single Mo adatom on the Cu(111) surface alloy with 25 at.% Ir in the outermost layer by r²SCAN+rVV10 (remark: not checked against measurements; a lower route may have been missed; the adatom is metastable, as it's lower once it enters or rearranges the surface; it may sink or react before it hops; the added element's arrangement is assumed) => hopping diffusion barrier E_hop along the lowest-barrier direction 0.656 eV, exchange diffusion barrier with a surface atom 1.114 eV